Calculated properties

Q: What does r2SCAN give for La2Au4ZnSi3 [P-4m2]?
A: The mean ε2 over 800–2500 nm (interband only, no Drude term) is 26.

Task: estimate the r2SCAN result for orthorhombic DyMnGe [Pnma, no. 62].
Answer: mean ε2 over 800–2500 nm (interband only, no Drude term) 24

Q: What does r2SCAN+rVV10 give for Ta2PtSe4S2 [C2/m]?
A: The mean ε2 over 800–2500 nm (interband only, no Drude term) is 5.0.

Task: estimate the r2SCAN result for MgAg9In2 [P4/mmm].
Answer: mean ε2 over 800–2500 nm (interband only, no Drude term) 25

Q: What does r2SCAN give for TbAuSn [P63mc]?
A: The mean ε2 over 800–2500 nm (interband only, no Drude term) is 12.

Task: estimate the r2SCAN result for hexagonal LaFe3Al2 [P6/mmm, no. 191].
Answer: mean ε2 over 800–2500 nm (interband only, no Drude term) 34

Task: estimate the r2SCAN result for rhombohedral Sc3Rh4In [R-3m, no. 166].
Answer: mean ε2 over 800–2500 nm (interband only, no Drude term) 50

Task: estimate the r2SCAN result for YSc3 [P-6m2].
Answer: mean ε2 over 800–2500 nm (interband only, no Drude term) 27

Task: estimate the r2SCAN result for tetragonal Ti4WAu3 [P4/mmm, no. 123].
Answer: mean ε2 over 800–2500 nm (interband only, no Drude term) 35

Q: What does r2SCAN give for tetragonal TaRhAu2 [I-4m2, no. 119]?
A: The mean ε2 over 800–2500 nm (interband only, no Drude term) is 27.

Q: What does r2SCAN give for tetragonal SrAu4Cd2 [I4/mmm, no. 139]?
A: The mean ε2 over 800–2500 nm (interband only, no Drude term) is 29.

Q: What does r2SCAN give for orthorhombic Mg2Au8In [Immm, no. 71]?
A: The mean ε2 over 800–2500 nm (interband only, no Drude term) is 59.